First-principles data

formula, space group, functional, result
In3Ag5O4, "Pm, no. 6", GGA-PBEsol, density 7.570 g/cm³; mean distance to the nearest neighbour 2.114 Å; lattice constant a 4.859 Å; lattice constant b 6.457 Å; lattice constant c 6.629 Å; β of the conventional cell 91.55 °
SnWO5, "Pm, no. 6", GGA-PBEsol, lattice constant a 3.793 Å; lattice constant b 3.767 Å; lattice constant c 6.724 Å; density 6.683 g/cm³; mean distance to the nearest neighbour 1.887 Å; β of the conventional cell 98.36 °